| Crystal | Symmetry | Functional | Result |
|---|---|---|---|
| Pd2PtHg5Te | P-4m2 | hybrid DFT (HSE06) | calculated E_gap 0.00 eV |
| CuMnVO4 | Pnma | r2SCAN+U+rVV10 | enthalpy of formation -1.84 eV per atom |
| Co2Pd3Ge3 | P63/mcm | DFT (r2SCAN) | largest atom-resolved magnetic moment 1.54 μB; saturation magnetization 0.15 T; spin polarization ratio at the Fermi energy (absolute value) 13 %; energy gain of the FM state over the most stable alternative spin configuration 35 meV per magnetic atom |
| Ti2NiGe2 | Pm | DFT (r2SCAN) | enthalpy of formation -0.63 eV per atom |